Within LAK, Ba2BiNbO6 in P4/mmm (at 1.5 GPa) is found to have a density of states within about 0.2 eV of the Fermi level of 0.111 states/eV per atom.
Within PBE+D3, wurtzite aluminum monophosphide is found to have a hole mass (harmonic mean over directions) of 0.441 m_e.